DFT results

Q: What does PBEsol give for AgUP$_{2}$ (I4/mmm)?
A: The elastic constant C13 is 86.59 GPa, the elastic constant C33 is 138.0 GPa, the elastic constant C44 is 55.92 GPa, the largest spin moment on one atom is 1.293 μB, the Poisson's ratio (Hill average) is 0.287 and the longitudinal speed of sound in a polycrystal is 4.453 km/s.